Calculated properties

GaMo3Se3 (P63/m) | r2SCAN | formation energy from the elements -0.4 eV per atom
Ba2PuTaO6 (C2/m) | r2SCAN | formation energy from the elements -3.3 eV per atom
TiCuAl2 (P4/mmm) | r2SCAN | formation energy from the elements -0.4 eV per atom
Hf2Ni4ZnIn (#164) | r2SCAN | formation energy from the elements -0.4 eV per atom
Mg2Ag3Al (#63) | r2SCAN | formation energy from the elements -0.1 eV per atom
YCoP (#194) | r2SCAN | formation energy from the elements -1.1 eV per atom
NbRu3Ga2 (#123) | r2SCAN | formation energy from the elements -0.4 eV per atom
CrNi3P4 (#6) | r2SCAN | formation energy from the elements -0.4 eV per atom
MgAgAuIn (#216) | r2SCAN | formation energy from the elements -0.3 eV per atom
LaMg2Cu2Sn2 (#166) | r2SCAN | formation energy from the elements -0.4 eV per atom
ZrTi2H4 (#227) | r2SCAN | formation energy from the elements -0.5 eV per atom
CaCo2O4 (I41/a) | r2SCAN+U | formation energy from the elements -1.8 eV per atom
Na2SrPuF8 (#119) | r2SCAN | formation energy from the elements -3.7 eV per atom
CaYNiSe3 (C2/m) | r2SCAN | formation energy from the elements -1.7 eV per atom
Pt2O2F3 (C2/c) | r2SCAN | formation energy from the elements -1.0 eV per atom
YIrAl4 (Pmma) | r2SCAN | formation energy from the elements -0.7 eV per atom
CoAuSe2 (#194) | r2SCAN | formation energy from the elements -0.3 eV per atom
BaV2As2 (#139) | r2SCAN | formation energy from the elements -0.9 eV per atom
Mg2CuIn (#38) | r2SCAN | formation energy from the elements -0.1 eV per atom
Sc4As3 (#220) | r2SCAN | formation energy from the elements -1.4 eV per atom
TlSr2AcS4 (#10) | r2SCAN+rVV10 | formation energy from the elements -2.1 eV per atom
BaSc2S4 (#63) | r2SCAN | formation energy from the elements -2.3 eV per atom
TlMnBr2Cl (#123) | r2SCAN+U+rVV10 | formation energy from the elements -1.2 eV per atom
Pt4AuIn (#11) | r2SCAN | formation energy from the elements -0.2 eV per atom
Lu5Ir4Ge10 (#127) | r2SCAN | formation energy from the elements -0.8 eV per atom
AlTe2 (C2/m) | r2SCAN+rVV10 | formation energy from the elements -0.3 eV per atom
CuGaTiTe3 (P21/m) | r2SCAN+rVV10 | formation energy from the elements -0.4 eV per atom
LiTlSr2Br6 (#146) | r2SCAN+rVV10 | formation energy from the elements -1.9 eV per atom
PbBi3O7 (#20) | r2SCAN | formation energy from the elements -1.1 eV per atom
Fr4ZnP2 (#166) | r2SCAN+rVV10 | formation energy from the elements -0.5 eV per atom
UAl (#51) | r2SCAN | formation energy from the elements -0.2 eV per atom
MnPd3Cu2 (#164) | r2SCAN | formation energy from the elements -0.3 eV per atom